Q: What does PBEsol, Reuss's bound at 300 K give for TlHg2RuTm4 (P4/mmm, No. 123)?
A: The Reuss lower bound on the bulk modulus at T = 300 K from GGA-PBEsol is 85.4 GPa.

Task: estimate the PBEsol, Reuss's bound at 300 K result for PtSrP (P6_3/mmc, No. 194).
Answer: Reuss lower bound on the bulk modulus at T = 300 K from GGA-PBEsol 84 GPa

Q: What does PBEsol, Reuss's bound at 300 K give for SrCaTl6 (P4/mmm)?
A: The Reuss lower bound on the bulk modulus at T = 300 K from GGA-PBEsol is 32.2 GPa.

Q: What does PBEsol, Reuss's bound at 300 K give for Zr5Bi3Sb (P63/mcm)?
A: The Reuss lower bound on the bulk modulus at T = 300 K from GGA-PBEsol is 101.4 GPa.

Task: estimate the PBEsol, Reuss's bound at 300 K result for Zn3Mg2Si4As9 (C2, No. 5).
Answer: Reuss lower bound on the bulk modulus at T = 300 K from GGA-PBEsol 64.4 GPa

Task: estimate the PBEsol, Reuss's bound at 300 K result for InTl5Dy2 (P4/mmm, No. 123).
Answer: Reuss lower bound on the bulk modulus at T = 300 K from GGA-PBEsol 53.9 GPa

Task: estimate the PBEsol, Reuss's bound at 300 K result for Bi5TiLa3 (P6_3/mcm, No. 193).
Answer: Reuss lower bound on the bulk modulus at T = 300 K from GGA-PBEsol 57.5 GPa

Task: estimate the PBEsol, Reuss's bound at 300 K result for AcAlCaO4 (I4mm, No. 107).
Answer: Reuss lower bound on the bulk modulus at T = 300 K from GGA-PBEsol 147 GPa

Q: What does PBEsol, Reuss's bound at 300 K give for WAlErO6 (P312, No. 149)?
A: The Reuss lower bound on the bulk modulus at T = 300 K from GGA-PBEsol is 162 GPa.

Task: estimate the PBEsol, Reuss's bound at 300 K result for TbRhSi3 (I4mm).
Answer: Reuss lower bound on the bulk modulus at T = 300 K from GGA-PBEsol 128 GPa

Task: estimate the PBEsol, Reuss's bound at 300 K result for Os2PrSi2 (I4/mmm, No. 139).
Answer: Reuss lower bound on the bulk modulus at T = 300 K from GGA-PBEsol 155 GPa

Q: What does PBEsol, Reuss's bound at 300 K give for MgNaSb (P4/nmm, No. 129)?
A: The Reuss lower bound on the bulk modulus at T = 300 K from GGA-PBEsol is 26 GPa.

Task: estimate the PBEsol, Reuss's bound at 300 K result for Ir4Mg3Ge (Im-3m, No. 229).
Answer: Reuss lower bound on the bulk modulus at T = 300 K from GGA-PBEsol 179.8 GPa

Task: estimate the PBEsol, Reuss's bound at 300 K result for HfGeTe (P4/nmm).
Answer: Reuss lower bound on the bulk modulus at T = 300 K from GGA-PBEsol 99.6 GPa

Task: estimate the PBEsol, Reuss's bound at 300 K result for OsSrSi3 (I4mm, No. 107).
Answer: Reuss lower bound on the bulk modulus at T = 300 K from GGA-PBEsol 102 GPa

Q: What does PBEsol, Reuss's bound at 300 K give for Ga2ZnMo3B3 (Cmcm, No. 63)?
A: The Reuss lower bound on the bulk modulus at T = 300 K from GGA-PBEsol is 206.4 GPa.

Q: What does PBEsol, Reuss's bound at 300 K give for LuGaTe2 (Fd-3m)?
A: The Reuss lower bound on the bulk modulus at T = 300 K from GGA-PBEsol is 37.6 GPa.

Q: What does PBEsol, Reuss's bound at 300 K give for antiperovskite InNi3N?
A: The Reuss lower bound on the bulk modulus at T = 300 K from GGA-PBEsol is 197 GPa.

Task: estimate the PBEsol, Reuss's bound at 300 K result for SnPd2Dy (P6_3/mmc, No. 194).
Answer: Reuss lower bound on the bulk modulus at T = 300 K from GGA-PBEsol 115.2 GPa

Q: What does PBEsol, Reuss's bound at 300 K give for LaYAu (Pnma)?
A: The Reuss lower bound on the bulk modulus at T = 300 K from GGA-PBEsol is 55 GPa.

Q: What does PBEsol, Reuss's bound at 300 K give for rock-salt LaSb (Fm-3m, No. 225)?
A: The Reuss lower bound on the bulk modulus at T = 300 K from GGA-PBEsol is 55 GPa.
In experiments on LaSb (Fm-3m), the bulk modulus is 71.5 GPa.

Task: estimate the PBEsol, Reuss's bound at 300 K result for Ni6Co6PuB6 (R-3m, No. 166).
Answer: Reuss lower bound on the bulk modulus at T = 300 K from GGA-PBEsol 227.1 GPa

Task: estimate the PBEsol, Reuss's bound at 300 K result for InHgSbTe (Pmm2, No. 25).
Answer: Reuss lower bound on the bulk modulus at T = 300 K from GGA-PBEsol 39.3 GPa

Q: What does PBEsol, Reuss's bound at 300 K give for Ru2TbP2 (I4/mmm, No. 139)?
A: The Reuss lower bound on the bulk modulus at T = 300 K from GGA-PBEsol is 171.8 GPa.

Task: estimate the PBEsol, Reuss's bound at 300 K result for GaSi2As (P3m1).
Answer: Reuss lower bound on the bulk modulus at T = 300 K from GGA-PBEsol 78.5 GPa

Task: estimate the PBEsol, Reuss's bound at 300 K result for LiSn (P2/m).
Answer: Reuss lower bound on the bulk modulus at T = 300 K from GGA-PBEsol 34.3 GPa

Q: What does PBEsol, Reuss's bound at 300 K give for AlTcTi2 (Fm-3m, No. 225)?
A: The Reuss lower bound on the bulk modulus at T = 300 K from GGA-PBEsol is 165 GPa.

Task: estimate the PBEsol, Reuss's bound at 300 K result for Sn3GaHf5 (P6_3/mcm, No. 193).
Answer: Reuss lower bound on the bulk modulus at T = 300 K from GGA-PBEsol 121.8 GPa

Q: What does PBEsol, Reuss's bound at 300 K give for orthorhombic NiMo2B2?
A: The Reuss lower bound on the bulk modulus at T = 300 K from GGA-PBEsol is 308.6 GPa.

Task: estimate the PBEsol, Reuss's bound at 300 K result for GaAu (Pnma, No. 62).
Answer: Reuss lower bound on the bulk modulus at T = 300 K from GGA-PBEsol 97 GPa

Q: What does PBEsol, Reuss's bound at 300 K give for BeZnSi2O6 (C222, No. 21)?
A: The Reuss lower bound on the bulk modulus at T = 300 K from GGA-PBEsol is 131 GPa.

Task: estimate the PBEsol, Reuss's bound at 300 K result for Ag4Yb (Pnma, No. 62).
Answer: Reuss lower bound on the bulk modulus at T = 300 K from GGA-PBEsol 72.5 GPa